According to hybrid DFT (HSE06), a Si interstitial in quartz (SiO₂) (space group P3₂21, No. 154) (charge +1, spin 1/2, about C1 symmetry, nucleus: O with 2 Si at 1.61 to 1.63 Å, 1.61 Å from the atom with the most spin) (remark: the state is in doubt) has a ¹⁷O isotropic hyperfine coupling constant of -5.39 MHz, a ¹⁷O anisotropic hfi parameter (A∥ − a)/2 of -11.9 MHz, an e²qQ/h for ¹⁷O of -4.30 MHz, an EFG asymmetry parameter η of 0.39, an atomic spin population (Voronoi partitioning) of 0.069 electrons and a s-orbital spin population in the atom's PAW sphere of 0.001 electrons.